First-principles data

[revTPSS] tetragonal Ga1 Hf4 Zn1 (No. 97): cell volume per atom = 18.8 Å³ per atom
[r²SCAN] Ga4AlSb5 (Imm2): cell volume per atom = 29.0 Å³ per atom
[vdW-DF3-opt1] trigonal Cd1 Sn1 Te2 (No. 156): cell volume per atom = 32.2 Å³ per atom
[PET-OMat-S+D3(BJ) (machine-learned potential)] Mg3BeTe4 (P-43m): cell volume per atom = 29.9 Å³ per atom
[MACE-MPA-0 (machine-learned potential)] tetragonal As1 Ge4 P3 (No. 107), pressurized to 3 GPa: cell volume per atom = 18.7 Å³ per atom
[PBEsol] tetragonal In5 P4 Sb1 (No. 82): cell volume per atom = 27.0 Å³ per atom
[MACE-MPA-0 (machine-learned potential)] rhombohedral Ir1 Li1 S2 (No. 166): cell volume per atom = 16.5 Å³ per atom
[SevenNet-l3i5 (machine-learned potential)] monoclinic Al1 La2 (No. 15) (remark: doubtful: it relaxed to a cell whose proportions differ from the given one's by over 8%): cell volume per atom = 29.4 Å³ per atom
[TM] GaAl3N4 (R-3m), -3% biaxial strain in the (0001) plane: cell volume per atom = 8.1 Å³ per atom
[PET-OMAD-S (machine-learned potential)] HfZrW2Ge2 (I4mm): cell volume per atom = 17.3 Å³ per atom
[PBEsol] monoclinic Hf2 O8 Sr2 Zr1 (No. 12): cell volume per atom = 15.0 Å³ per atom
[N12] HfZrAu8 (P4/m): cell volume per atom = 17.7 Å³ per atom
[vdW-DF] rhombohedral Cs1 Rb1 S1 (No. 166): cell volume per atom = 43.7 Å³ per atom
[HSE06] monoclinic O4 Rb4 Ru1 (No. 12): cell volume per atom = 21.7 Å³ per atom
[optB88-vdW] rhombohedral Al2 As1 Ni3 (No. 166): cell volume per atom = 13.1 Å³ per atom
[mBEEF] Ta2NiAl3 (R-3m): cell volume per atom = 14.3 Å³ per atom